{"formula": "yttrium copper germanide (Y2CuGe)", "sg": "P2_1/m, #11", "xc": "r²SCAN", "germanium 4p occupation number per atom": 3.4, "germanium 4p band centre (filled states only, Fermi level at zero) [eV]": -2.40}
{"formula": "ordered Ta0.5Nb0.5Zn2", "sg": "F-43m, #216", "xc": "r²SCAN", "tantalum 5d occupation number per atom": 4.5, "tantalum 5d band centre (filled states only, Fermi level at zero) [eV]": -1.60, "niobium 4d occupation number per atom": 4.8, "niobium 4d band centre (filled states only, Fermi level at zero) [eV]": -1.61, "zinc 3d occupation number per atom": 9.9, "zinc 3d band centre (filled states only, Fermi level at zero) [eV]": -7.53}
{"formula": "yttrium palladium silicide (YPd2Si)", "sg": "Pnma, #62", "xc": "r²SCAN", "yttrium 4d occupation number per atom": 2.0, "yttrium 4d band centre (filled states only, Fermi level at zero) [eV]": -2.87, "palladium 4d occupation number per atom": 9.3, "palladium 4d band centre (filled states only, Fermi level at zero) [eV]": -3.73, "silicon 3p occupation number per atom": 3.0, "silicon 3p band centre (filled states only, Fermi level at zero) [eV]": -3.59}
{"formula": "barium palladium germanide (BaPdGe2)", "sg": "R-3m, #166", "xc": "r²SCAN", "barium 5p occupation number per atom": 5.9, "barium 5p band centre (filled states only, Fermi level at zero) [eV]": -13.74, "palladium 4d occupation number per atom": 9.3, "palladium 4d band centre (filled states only, Fermi level at zero) [eV]": -3.49, "germanium 4s occupation number per atom": 1.6, "germanium 4s band centre (filled states only, Fermi level at zero) [eV]": -8.31}
{"formula": "lanthanum copper aluminum selenide (La2CuAlSe5)", "sg": "Cmc2_1, #36", "xc": "r²SCAN", "selenium 4p occupation number per atom": 4.6, "DOS-weighted average of E − E_VBM over occupied Se 4p states [eV]": -2.72}
{"formula": "potassium silver zinc bromide (K2AgZnBr5)", "sg": "Cmc2_1, #36", "xc": "r2SCAN+rVV10", "potassium 3p occupation number per atom": 6.0, "DOS-weighted average of E − E_VBM over occupied K 3p states [eV]": -12.66, "silver 4d occupation number per atom": 9.9, "DOS-weighted average of E − E_VBM over occupied Ag 4d states [eV]": -1.96, "zinc 3d occupation number per atom": 10, "DOS-weighted average of E − E_VBM over occupied Zn 3d states [eV]": -6.69}
{"formula": "manganese platinum sulfide (Mn2PtS6)", "sg": "C2/m, #12", "xc": "r2SCAN+rVV10", "manganese 3d occupation number per atom": 5.2, "DOS-weighted average of E − E_VBM over occupied Mn 3d states [eV]": -3.47, "platinum 5d occupation number per atom": 8.2, "DOS-weighted average of E − E_VBM over occupied Pt 5d states [eV]": -4.19, "sulfur 3p occupation number per atom": 4.5, "DOS-weighted average of E − E_VBM over occupied S 3p states [eV]": -3.15}
{"formula": "barium zinc tin germanide (Ba2Zn3SnGe4)", "sg": "P-4m2, #115", "xc": "r²SCAN", "tin 5p occupation number per atom": 2.7, "tin 5p band centre (filled states only, Fermi level at zero) [eV]": -4.30, "germanium 4s occupation number per atom": 1.7, "germanium 4s band centre (filled states only, Fermi level at zero) [eV]": -8.41, "germanium 4p occupation number per atom": 3.6, "germanium 4p band centre (filled states only, Fermi level at zero) [eV]": -2.77}
{"formula": "intermetallic MoCrNi14", "sg": "P4/mmm, #123", "xc": "r²SCAN", "molybdenum 4d occupation number per atom": 5.4, "molybdenum 4d band centre (filled states only, Fermi level at zero) [eV]": -3.65, "chromium 3d occupation number per atom": 5.0, "chromium 3d band centre (filled states only, Fermi level at zero) [eV]": -2.55, "nickel 3d occupation number per atom": 8.8, "nickel 3d band centre (filled states only, Fermi level at zero) [eV]": -2.24}
{"formula": "intermetallic Na2CdSn", "sg": "P6_3/mmc, #194", "xc": "r²SCAN", "cadmium 4d occupation number per atom": 10, "cadmium 4d band centre (filled states only, Fermi level at zero) [eV]": -9.36, "tin 5s occupation number per atom": 1.7, "tin 5s band centre (filled states only, Fermi level at zero) [eV]": -7.27, "tin 5p occupation number per atom": 4.1, "tin 5p band centre (filled states only, Fermi level at zero) [eV]": -1.94}
{"formula": "TmAl", "sg": "Pbcm", "xc": "r²SCAN", "thulium 5d occupation number per atom": 2.1, "thulium 5d band centre (filled states only, Fermi level at zero) [eV]": -1.76, "aluminum 3p occupation number per atom": 2.3, "aluminum 3p band centre (filled states only, Fermi level at zero) [eV]": -2.49}
{"formula": "intermetallic Y2Cu3Ga5", "sg": "Ibam, #72", "xc": "r²SCAN", "yttrium 4d occupation number per atom": 2.1, "yttrium 4d band centre (filled states only, Fermi level at zero) [eV]": -2.35, "copper 3d occupation number per atom": 9.7, "copper 3d band centre (filled states only, Fermi level at zero) [eV]": -3.55, "gallium 4s occupation number per atom": 1.1, "gallium 4s band centre (filled states only, Fermi level at zero) [eV]": -6.76}